Calculated properties

compound; case; theory; shortest chlorine–silicon distance, from the molecule to the surface [angstrom]; shortest oxygen–silicon distance, from the molecule to the surface [angstrom]; vertical position of the precursor's Mo atom relative to the topmost non-hydrogen atom of the unperturbed layer, positive above [angstrom]; net molecular charge in the adsorbed state (Bader partitioning) [e]
CoSi₂(111) terminating in a Si-Co-Si sandwich layer, without adsorbates; "MoO2Cl2 adsorbed on a full inhibitor layer of (dimethylamino)trimethylsilane (bound by SiMe3(NMe2) → SiC5H14N* + H*; 2.7 per nm²), less one molecule per cell,, 1.10 nm² of surface per supercell"; r²SCAN+rVV10; 2.26; 1.71; -3.9; -1.95